formula & symmetry & system & method & remark & result \\
\hline
half-Heusler yttrium palladium bismuthide & - & under uniaxial strain of +3% in the [110] direction & PBE & - & ρ$_{calc}$ 8.727 g/cm3; average nearest-neighbor distance 2.897 Å; smallest first-neighbour distance of bismuth 2.897 Å; maximum distance from Bi to its first-shell neighbors 2.951 Å; ⟨ε$_{⊥}$⟩ -0.805 % \\
hexagonal silica (SiO$_{2}$) & P6$_{3}$22, hexagonal & - & PBE & doubtful & orientationally averaged effective hole mass (harmonic average) 1.686 m₀ \\
hexagonal Co$_{10}$TiCa & P6/mmm, hexagonal & - & PET-OMat-S (machine-learned potential) & - & c$_{44}$ 48.24 GPa; Poisson's ratio (Hill) 0.397 \\
La2MnSnO6 & C2/m & -1% uniaxial strain along [100] & PBEsol & - & cell length a 9.877 Å; cell parameter along the b axis 5.687 Å; cell length c 5.728 Å; ρ$_{calc}$ 6.875 g/cm3; average nearest-neighbor distance 2.126 Å; smallest first-neighbour distance of tin 2.062 Å \\